Compound & Space group & Case & Theory & Remark & Result & observed \\
\hline
AsSe$_{4}$SF & P1, triclinic & - & HSE06+D3(BJ) & - & calculated bandgap energy 1.5 eV & - \\
Fr$_{2}$MoOCl$_{5}$ & I4mm, tetragonal & - & HSE06 hybrid DFT & - & formation enthalpy -1.7 eV atom⁻¹ & - \\
MgPt$_{2}$Si$_{2}$ & C2/m, monoclinic & - & SOGGA11 & - & formation enthalpy -0.8 eV atom⁻¹ & - \\
Cs2K2ZnAs2 & R-3m & - & SevenNet-0 (machine-learned potential) & - & elastic stiffness constant C$_{44}$ 5.01 GPa; Poisson's ratio (Voigt–Reuss–Hill average) 0.282; v$_{L}$ (polycrystal) 2.519 km/s; transverse wave speed c$_{T}$ in a polycrystalline solid 1.388 km/s; Debye characteristic temperature from elastic data 131.0 K & - \\
Al$_{5}$P$_{2}$Sb$_{2}$As & P1, triclinic & - & DFT (PBEsol) & - & empirical-model Hv 5.554 GPa; v$_{L}$ (polycrystal) 5.756 km/s; transverse wave speed c$_{T}$ in a polycrystalline solid 3.216 km/s; Debye characteristic temperature from elastic data 369.2 K & - \\
Mo2GeSi3 & C2 & - & DFT (PBEsol) & - & volume 14 A^3/atom & - \\
gray Se & - & -2% biaxial strain parallel to (10-10) & PBEsol+D3(BJ) & - & strain-induced change in total energy 5.722 meV/atom; average in-plane stress (σ$_{xx}$ + σ$_{yy}$)/2 (tensile > 0) -1.906 GPa & - \\
HfTiSi & P4/nmm, tetragonal & +2.4% [110] uniaxial strain & HISS & - & electronic density of states near the Fermi level (within about 0.2 eV) 0.501 states/eV per atom; strain-induced change in total energy 5.014 meV/atom; applied uniaxial stress (σ > 0 for tension) 4.633 GPa & - \\
K$_{3}$Ca$_{2}$F$_{7}$ & I4/mmm, tetragonal & - & PET-MAD-S 1.6 (machine-learned potential) & - & bulk modulus B 47 GPa & - \\
PtCuAl$_{2}$ & P-6m2, hexagonal & - & DFT (PBEsol) & - & in-plane ρλ product 11.97 10⁻¹⁶ Ω m²; ρ × λ parallel to the c axis 9.670 10⁻¹⁶ Ω m²; Poisson's ratio (Voigt–Reuss–Hill average) 0.343; v$_{L}$ (polycrystal) 4.874 km/s; transverse wave speed c$_{T}$ in a polycrystalline solid 2.382 km/s; Debye characteristic temperature from elastic data 329.0 K & - \\
Pb$_{2}$PtS$_{6}$ & C2/m, monoclinic & - & rVV10 & - & density ρ 6.646 g/cm^3; average nearest-neighbor distance ⟨d$_{NN}$⟩ 2.577 Å; unit cell dimension a 12.31 Å; cell length b 3.848 Å; unit-cell edge length c 8.484 Å; angle between the a and c axes of the conventional cell 94.44 deg & - \\
Ca$_{3}$Mg$_{3}$Ge$_{2}$O$_{2}$ & Fmm2, orthorhombic & - & MACE-MPA-0 (machine-learned potential) & - & bulk modulus B 59 GPa & - \\
SrMg$_{4}$S$_{2}$O$_{3}$ & Cm, monoclinic & - & MACE-MPA-0 (machine-learned potential) & - & volume 16 A^3/atom & - \\
Ca2Cu2PAs & P-6m2 & - & r2SCAN+SOC & - & volume 19 A^3/atom & - \\
Ir$_{2}$RhCu & P4mm, tetragonal & - & DFT (PBEsol) & - & volume 13 A^3/atom & - \\
ordered Ga$_{0.4}$Sc$_{0.6}$N & R3m, rhombohedral & - & r2SCAN+D3(BJ)-ATM & - & electron effective mass 0.25 m0 & - \\
Ta$_{6}$NiPt & Pm-3, cubic & - & RPA@r2SCAN & - & formation enthalpy -0.2 eV atom⁻¹ & - \\
W$_{2}$Rh$_{3}$Zn & P4/mmm, tetragonal & - & HSE06 hybrid DFT & - & electronic density of states near the Fermi level (within about 0.2 eV) 0.398 states/eV per atom & - \\
B2 NiMn & Pm-3m & +1.6% uniaxial strain along [110], other dimensions held & rSCAN & - & net spin moment 2.4 μ_B/atom & - \\
Ba$_{2}$AuO$_{3}$ & Immm, orthorhombic & - & MACE-MPA-0 (machine-learned potential) & - & polycrystalline shear modulus in the Voigt-Reuss-Hill approximation 31.20 GPa; isotropic Young's modulus in the Voigt–Reuss–Hill (VRH) scheme 81.44 GPa; Poisson's ratio (Voigt–Reuss–Hill average) 0.305; v$_{L}$ (polycrystal) 3.835 km/s; transverse wave speed c$_{T}$ in a polycrystalline solid 2.031 km/s; Debye characteristic temperature from elastic data 253.2 K & - \\
CsScTe$_{2}$ & P6$_{3}$/mmc, hexagonal & - & DFT (PBEsol) & doubtful & ε$_{s}$ 16 & - \\
gamma-InSe & R3m & +2.25% shear strain between [1-100] and [11-20] & GW (G₀W₀@r2SCAN) & - & calculated bandgap energy 1.4 eV & unstrained InSe (γ, R3m): band gap = 1.25 eV (single crystal, 298 K, PL peak energy, exfoliated multilayer flake about 20 nm thick, photoluminescence) \\
stannite-type Ag$_{2}$ZnGeSe$_{4}$ & - & - & DFT-LDA & - & volume 24 A^3/atom & - \\
HgZnSSe & R3m, rhombohedral & - & ωB97X & - & calculated minimum direct energy gap 5.509 eV & - \\
V$_{6}$PtIn & Pm-3, cubic & - & DFT (PBEsol) & - & electronic density of states near the Fermi level (within about 0.2 eV) 1.429 states/eV per atom; polycrystalline shear modulus in the Voigt-Reuss-Hill approximation 86.00 GPa; isotropic Young's modulus in the Voigt–Reuss–Hill (VRH) scheme 225.8 GPa; elastic stiffness constant C$_{11}$ 354.8 GPa; elastic stiffness constant C$_{12}$ 123.7 GPa; elastic stiffness constant C$_{44}$ 70.47 GPa & - \\
HfRuI4Br2 & C2/m & - & PET-MAD-S 1.6+D3(BJ) (machine-learned potential) & - & formation enthalpy -1.1 eV atom⁻¹ & - \\
CsVS$_{2}$ & C2/c, monoclinic & - & SevenNet-l3i5 (machine-learned potential) & - & bulk modulus B 13 GPa & - \\
NaBaP & P-62m, hexagonal & - & r2SCAN meta-GGA & - & electron effective mass 0.39 m0 & - \\
InGeS$_{3}$ & P-31m, trigonal & - & BEEF-vdW & - & formation enthalpy -0.5 eV atom⁻¹ & - \\
Sr$_{3}$InO & Pm-3m, cubic & - & HSE03 & - & calculated bandgap energy 0.0 eV & - \\
Cr$_{5}$Ta & P6/mmm, hexagonal & - & r2SCAN meta-GGA & - & formation enthalpy 0.5 eV atom⁻¹ & - \\
FrRbAg2Te2 & P-3m1 & +2.25% shear strain between [11-20] and [1-100] & mTASK & - & calculated minimum direct energy gap 1.571 eV & - \\